Calculated properties

When SnIn₂CdO₆ (10-17) (R3, No. 146) is calculated with DFT-r2SCAN (remark: may be polar), the surface energy per unit area is 1.25 J/m2.

When the (100) surface of CdC6H9N9·3H2O (Cc) is calculated with r²SCAN+rVV10, the surface energy per unit area is 0.22 J/m2.